DFT results

Within SevenNet-l3i5 (machine-learned potential), In2Ga4PAs5 (Pm) is found to have a formation enthalpy of -0.3 eV atom⁻¹. AgLi3 (Fm-3m) was studied in SevenNet-l3i5 (machine-learned potential), where its cell volume per atom equals 17 Å^3/atom. Within PBE, a neutral O interstitial (O_i) in Mn2NiO3 (P-3m1) (48-atom cell) is found to have a total spin moment m_s of the cell of 2 μB. Within LDA, V3Co (Pm-3n) is found to have a N(E) within ~0.4 eV of E_F of 0.990 states/eV per atom. Within LDA, a sheet of 2H-WSSe (P63mc) (1 layer) (remark: doubtful) is found to have a reciprocal of the direction-averaged inverse hole effective mass of 2.716 mₑ. Within PBE, Sn3N4 (P31c) (remark: doubtful: it includes the strain energy of another functional's geometry) is found to have a formation enthalpy of 0.4 eV atom⁻¹. the Si3C (11-20) surface (R3m) (3.4 Å film) was studied in PBEsol, where its theoretical E_g equals 0.8 eV. Within r2SCAN, a neutral vacant Cd site (VCd) in stannite copper cadmium tin sulfide (I-42m) (32-atom cell) (remark: doubtful: the moment doesn't fit the electron count, so bands are partly filled on this k-mesh) is found to have a total spin moment m_s of the cell of 0.888 μB and a maximum local spin moment of 0.056 μB. the PdAu (100) surface (P4/nmm) (5.7 Å film) was studied in PBE, where its WF equals 5.2 eV. MgPb (C2/m) was studied in EAM (force field), where its cell volume per atom equals 26 Å^3/atom. Zn substituting for In in InGaSb2 (P3m1) (1 in 9) was studied in PET-OMat-S (machine-learned potential), where its substitution energy equals 0.1 eV. Sn4Ge2Se3Te3 (Pm) was studied in r2SCAN, where its a-axis lattice constant equals 7.370 Å, its b equals 4.256 Å and its c lattice constant equals 11.10 Å. the Ga4AlPAs4 (010) surface (Cm) (6.0 Å film) was studied in HSE06@PBE, where its IP equals 5.5 eV. Within PBEsol, PtPdNi2Si4 (Pm) is found to have a density ρ of 8.288 g cm⁻³, a mean distance to the closest neighbouring atom of 2.325 Å, an a-axis lattice constant of 5.310 Å, a b of 3.453 Å, a c lattice constant of 5.805 Å and a conventional unit-cell parameter β of 90.43 degrees. A sheet of Ge2SSe (P21/m) (1 layer) was studied in LDA (remark: doubtful: it includes the strain energy of another functional's geometry), where its formation enthalpy equals -0.1 eV atom⁻¹. Within LAK, YLuAl2O6 (R3) (remark: doubtful: it includes the strain energy of another functional's geometry) is found to have a formation enthalpy of -3.4 eV atom⁻¹.